compound  space group  system  functional  specific surface energy [J m⁻²]
V5AlC2  Immm  (011) slab  r²SCAN  2.57
YPd6Ga4  P-6m2  (11-21) surface  r²SCAN  1.41